When an In atom (bonded to 5 O; 3.58 Å from the defect) at an O vacancy holding one H (charge -1; as H on metal; the missing O was bonded to 2 In, 1 Ga and 1 Zn; nearest metals Zn at 1.9 Å, Ga at 2.0 Å, In at 2.1 Å, In at 2.4 Å and Ga at 3.4 Å) in amorphous 3:1:2 indium-gallium-zinc oxide is calculated with r2SCAN meta-GGA (remark: such values missed their lab check, which had only other elements; a learned potential made the glass; it may ionize in a larger cell; metals trap two of the electrons, and in HSE06 such forms are almost never as stable as charge +1), the ¹¹⁵In C_Q is -176 MHz and the asymmetry ηQ of the quadrupole coupling tensor is 0.44.